Task: estimate the PW91 result for oxygen-site nitrogen (site 2 of 4) in monoclinic aluminum niobate (1-in-32 replacement).
Answer: net μ_spin per cell 1 Bohr magnetons and maximum local spin moment 0.637 Bohr magnetons

Q: What does DFT-PBEsol give for zinc-site indium (site 1 of 3) in CdZn3S2Se2 (P3m1) (8.33% In doping)?
A: The length of lattice vector a is 3.983 Å, the c-axis length is 13.24 Å, the mean distance between the dopant and its 4 nearest neighbours is 2.591 Å and the change in average atomic volume is 2.872 %.

Q: What does DFT-PBE give for O substituting for C in HfTiC2 (R-3m) (1 in 14)?
A: The energy of substitution is -4.2 eV.

Q: What does MACE-MPA-0 (machine-learned potential) give for a neutral Ti vacancy in 1T-TiSe2 (P-3m1) (27-atom cell, Se-rich) (remark: doubtful: it includes the strain energy of another functional's geometry)?
A: The E_form is 1.8 eV.

Q: What does HSE06@PBE give for potassium-site cesium in K2MgZnF6 (I4/mmm) (1-in-6 replacement)?
A: The calculated max. energy gap near EF is 7.771 eV and the calculated gap between the highest occupied and lowest unoccupied levels is 7.771 eV.

Q: What does DFT-PBEsol give for a (101)-oriented surface of C16 Zr2Ni (4.0 Å slab)?
A: The specific surface energy is 1.9 J/m².

Q: What does DFT-HSE06 give for a sheet of 2H-SnS2 (P-3m1) (3 layers)?
A: The calculated energy band gap is 2.3 eV.
In experiments on SnS2 (P-3m1), the band gap is 2.27 eV (monolayer).

Task: estimate the DFT-PBE result for a (11-20)-oriented surface of NaSnP (P63mc) (5.8 Å slab).
Answer: calculated Eg^dir 1.135 eV

Q: What does optB88-vdW give for a neutral P-on-As antisite (site 2 of 3) in In2Al3P2As3 (R3m) (30-atom cell)?
A: The calculated max. energy gap near EF is 0.883 eV and the calculated gap between the highest occupied and lowest unoccupied levels is 0.883 eV.

Q: What does rev-vdW-DF2 give for tin-site silver (next to 5 S) in Sn4S3Se (Imm2) (1-in-12 replacement)?
A: The length of lattice vector a is 4.099 Å, the cell length b is 8.159 Å, the c-axis length is 11.58 Å, the mean distance between the dopant and its 5 nearest neighbours is 2.787 Å and the change in average atomic volume is -2.626 %.

Q: What does DFT-PBEsol give for FeCo2Si6 (P-3m1)?
A: The length of lattice vector a is 3.758 Å, the c-axis length is 9.249 Å, the theoretical density is 5.024 g/cm3, the mean nearest-neighbour distance is 2.300 Å and the shortest interatomic distance is 2.292 Å.

Q: What does MACE-MPA-0 (machine-learned potential) give for a neutral antimony monovacancy (site 3 of 3) in In4AsSb3 (R3m) (32-atom cell, μi = μi(pure element))?
A: The E_form is 1.7 eV.

Q: What does SevenNet-0 (machine-learned potential) give for CoNiSi2 (P21)?
A: The ΔEf is -0.6 eV atom⁻¹.

Task: estimate the WC result for NiCdSb4 (P21/c).
Answer: volume per atom 24 Å³ per atom

Q: What does DFT-PBE give for Pt substituting for Ni in NiAl (R-3m) (under +1.6% of biaxial strain in the (0001) plane ({111} on the underlying cubic axes), 1 in 16)?
A: The length of lattice vector a is 2.775 Å, the c-axis length is 11.69 Å, the mean distance between the dopant and its 12 nearest neighbours is 2.692 Å and the change in average atomic volume is 0.678 %.

Task: estimate the PBE+D3(BJ) result for alpha-tin monoxide (P4/nmm).
Answer: electronic DOS in a window of about ±0.2 eV centered on the Fermi energy 0.034 states/eV per atom

Q: What does HSE06@PBE give for a 2D sheet of BiSbTe3 (R3m) (number of layers: 3) (remark: doubtful)?
A: The valence band maximum below the vacuum level is 4.8 eV.

Q: What does WC give for nitrogen-site carbon in willemite-II silicon nitride (I-43d) (12.5% C doping) (remark: doubtful: the cells may be in different spin or electronic states, so their differences needn't come from the stated change)?
A: The calculated max. energy gap near EF is 2.609 eV.
In experiments on undoped Si3N4 (amorphous), the band gap is 5.0 eV (approximate value).

Task: estimate the DFT-PBE result for nickel-site copper in NiCo2SiGe (P-6m2) (1 in every 6, with +1.5% equibiaxial strain parallel to (0001) in the ordered crystal's frame).
Answer: electronic DOS in a window of about ±0.4 eV centered on the Fermi energy 0.878 states/eV per atom, electron spin polarization in an energy window around EF -34.88 %, net μ_spin per cell 6.521 Bohr magnetons and maximum local spin moment 0.598 Bohr magnetons

Task: estimate the DFT-PBEsol result for a (110)-oriented surface of MnPtSb (F-43m) (10.9 Å slab).
Answer: mean nearest-neighbour distance 2.606 Å, vertical distance between the film's topmost and bottommost nuclei 9.054 Å and shortest interatomic distance 2.503 Å

Q: What does DFT-PBE give for a (110) surface slab of NiZn (~12 Å thick)?
A: The calculated energy band gap is 0.0 eV.

Task: estimate the SevenNet-0 (machine-learned potential) result for a neutral As-on-Sb antisite in CuPt-ordered Ga2AsSb (R3m) (28-atom cell, from the pure elements).
Answer: E_form -0.5 eV

Task: estimate the DFT-r2SCAN result for Co3Fe (Pm-3m) (remark: doubtful: it includes the strain energy of another functional's geometry).
Answer: ΔEf 0.0 eV atom⁻¹

Task: estimate the DFT-PBEsol result for a (110)-oriented surface of rock-salt rubidium bromide (Fm-3m) (14.5 Å slab).
Answer: electron affinity χ 1.7 eV

Q: What does PW91 give for a (11-20)-oriented surface of AlBN2 (P3m1) (8.6 Å slab)?
A: The electron affinity χ is 2.4 eV.

Q: What does WC give for niobium-site tantalum in K2NbBiO6 (Fm-3m) (1-in-4 replacement) (remark: doubtful: it includes the strain energy of another functional's geometry)?
A: The energy of substitution is -0.6 eV.

Q: What does DFT-PBEsol give for a (001)-oriented surface of Th2S3-type titanium(III) oxide (16.4 Å slab) (remark: doubtful)?
A: The work function φ is 3.5 eV.
As measured, Ti2O3 (R-3c) has a work function of 3.9 eV (single crystal, (10-12) face, UHV cleaved).

Task: estimate the DFT-HSE06 result for a sheet of GeC (P63/mmc) (1 layer).
Answer: calculated Eg^dir 2.885 eV

Task: estimate the DFT-PBEsol result for a (110)-oriented surface of CoPt3Ni2 (P4/mmm) (7.5 Å slab).
Answer: calculated energy band gap 0.0 eV

Q: What does DFT-r2SCAN give for Hf2CN (P4/mmm)?
A: The electronic DOS in a window of about ±0.4 eV centered on the Fermi energy is 0.210 states/eV per atom, the Voigt–Reuss–Hill shear modulus is 202.2 GPa, the Hill-averaged Young's modulus is 483.8 GPa, the Poisson's ratio (Voigt–Reuss–Hill average) is 0.196, the longitudinal acoustic velocity (polycrystalline average) is 6.363 km s⁻¹ and the vt (polycrystal) is 3.911 km s⁻¹.

Q: What does DFT-r2SCAN give for Te substituting for Cl in H4CoO2Cl2 (C2/m) (12.5% Te)?
A: The length of lattice vector a is 7.617 Å, the cell length b is 8.538 Å, the c-axis length is 3.511 Å, the mean distance between the dopant and its 2 nearest neighbours is 2.352 Å and the change in average atomic volume is 4.286 %.

Q: What does LAK give for a neutral aluminum monovacancy in lanthanum aluminate (I4/mcm) (cell size N_atoms = 40)?
A: The net μ_spin per cell is 3 Bohr magnetons and the maximum local spin moment is 0.231 Bohr magnetons.